Formula; Space group; Case; Functional; Remark; Result
Sr2ZnAsN; P21/m; -; r2SCAN meta-GGA; -; "root-mean-square displacement of arsenic atoms along a at 298 K 0.092 angstrom; root-mean-square displacement of arsenic atoms along b at 298 K 0.081 angstrom; As c-axis RMS displacement at 298 K 0.109 angstrom; root-mean-square displacement of nitrogen atoms along a at 298 K 0.086 angstrom; root-mean-square displacement of nitrogen atoms along b at 298 K 0.096 angstrom; N c-axis RMS displacement at 298 K 0.106 angstrom"
Y11Nb3O24; P1; p-type conduction; HSE06 + SOC; The holes are so heavy that they may hop rather than move in bands, which the calculation assumes; "thermopower S with 1e+18 carriers/cm³ at 900 K 803 μV/K; thermopower S with 1e+19 carriers/cm³ at 900 K 605 μV/K; thermopower S with 1e+20 carriers/cm³ at 900 K 406 μV/K; thermopower S with 1e+21 carriers/cm³ at 900 K 206 μV/K"
cesium peroxodisulfate (Cs2S2O8); P21/c; -; r2SCAN meta-GGA; -; "root-mean-square displacement of cesium atoms along a at 298 K 0.178 angstrom; root-mean-square displacement of cesium atoms along b at 298 K 0.183 angstrom; Cs c-axis RMS displacement at 298 K 0.164 angstrom; root-mean-square displacement of sulfur atoms along a at 298 K 0.156 angstrom; root-mean-square displacement of sulfur atoms along b at 298 K 0.168 angstrom; S c-axis RMS displacement at 298 K 0.145 angstrom"
Sc4SeS5; C2/m; at 600 kelvin; r2SCAN meta-GGA; -; "median speed of heat-carrying phonons along the lowest-κ direction 1.7 km/s; median relaxation time τ of the heat carriers in the most thermally resistive direction 8.5 ps"